First-principles data

PBEsol predicts that Mn₃ZnS₂Te₂ (R3m, #160) (remark: not the ground state) has a volume of 25 Å³/atom.
optB88-vdW gives MgZn2Te3 (P3m1) a calculated band gap of 1.2 eV.